Q: What does r2SCAN with half a core hole give for a random O atom in amorphous In-Ga-Zn-O (In:Ga:Zn = 3:2:1) (defect-free) (remark: such values missed their lab check; a learned potential made the glass)?
A: The centre of gravity of the oxygen K-edge absorption spectrum over 528–548 eV, with 1 eV broadening and calibration to the measured peak of ZnO, averaged across the 4 sites with 2 In, 1 Ga and 1 Zn as bonded neighbours is 538.77 eV, the center of gravity of the O K-edge absorption between 528 and 548 eV, averaged over the 3 sites with 2 In and 1 Zn nearest neighbors (1 eV broadening, calibrated against the experimental ZnO peak) is 538.47 eV, the center of gravity of the O K-edge absorption between 528 and 548 eV, averaged over the 7 sites with 3 In and 1 Ga nearest neighbors (1 eV broadening, calibrated against the experimental ZnO peak) is 538.80 eV, the center of gravity of the O K-edge absorption between 528 and 548 eV, averaged over the 5 sites with 3 In and 1 Zn nearest neighbors (1 eV broadening, calibrated against the experimental ZnO peak) is 538.37 eV, the spectral center of mass of the oxygen K-edge XAS within 528–548 eV, after 1 eV broadening and alignment to the measured ZnO peak, mean over the 5 oxygen sites 4-fold coordinated by indium is 538.62 eV and the center of gravity of the O K-edge absorption between 528 and 548 eV, averaged over the 3 sites with 1 In and 2 Ga nearest neighbors (1 eV broadening, calibrated against the experimental ZnO peak) is 539.28 eV.